We ran PET-MAD-S 1.6 (machine-learned potential) on wurtzite CdSe (P63mc) and found that its ΔE relative to the ZB phase is 0.54 meV per atom.
We ran GFN1-xTB (tight binding) on 6H-SiC (P63mc) (started as P63mc (form 2)) and found that its ΔE relative to the ZB phase is 14.24 meV per atom.
When wurtzite BP (P63mc) is calculated with GGA-PBE, the ΔE relative to the ZB phase is 11.19 meV per atom.
When rock-salt CdTe (Fm-3m) is calculated with PET-OMAD-S (machine-learned potential), the ΔE relative to the ZB phase is 116.4 meV per atom.
We ran r2SCAN+rVV10 on BN (P-6m2) and found that its ΔE relative to the ZB phase is -25.39 meV per atom.
When B1 ZnSe is calculated with PET-OMat-S (machine-learned potential), the ΔE relative to the ZB phase is 309.7 meV per atom.